| formula | space group | case | functional | result |
|---|---|---|---|---|
| CrMoN₃F₃ | Cm, No. 8 | - | rev-vdW-DF2 | formation energy -1.04 eV per atom |
| GePbCSn | R3m, No. 160 | - | PET-OMAD-S (machine-learned potential) | formation energy 0.82 eV per atom |
| Mg5ZnO6 | C2/m | +4.5% shear strain between [001] and [010] | PBEsol+U | energy relative to the unstrained cell 5.413 meV/atom; shear stress 4.160 GPa |
| YGaAl2N4 | P-42m | - | SevenNet-l3i5 (machine-learned potential) | formation energy -1.03 eV per atom |